{"compound": "rhodium", "system": "(0001) thin film, ca. 13 Å thick, outermost rhodium exchanged for nickel", "method": "EV93", "calculated band gap [eV]": 0.0}
{"compound": "copper bismuth oxide CuBiO2", "space_group": "C2/m", "system": "(010) slab, 5.4 Å slab", "method": "HSE06", "calculated band gap [eV]": 2.2}
{"compound": "SnCdHg2S4", "space_group": "I-4", "method": "HSEsol", "calculated band gap [eV]": 1.5}
{"compound": "calcium pyroniobate", "space_group": "C2/m", "method": "HSE06", "calculated band gap [eV]": 5.8, "experimental value": "Ca2Nb2O7 (phase not stated): band gap = 4.3 eV (powder)"}
{"compound": "GaSi3C3N", "space_group": "Pm", "method": "DD-PBE0", "calculated band gap [eV]": 3.7}
{"compound": "Al2PBi", "space_group": "I-42d", "method": "HSE06", "calculated band gap [eV]": 1.5}
{"compound": "intermetallic Sc5ZrRu6", "space_group": "Immm", "method": "HSE06", "calculated band gap [eV]": 0.0}
{"compound": "ordered CuAl0.5In0.5S2", "space_group": "C2", "method": "PBEsol", "calculated band gap [eV]": 0.8}